crystal & space group & theory & magnetic moment per atom [μ_B/atom] \\
\hline
Sr4Hf3O10 & I4/mmm & r2SCAN+rVV10 & 0.00 \\
SnMg$_{2}$SiN$_{4}$ & I-42m & HSE06 & 0.00 \\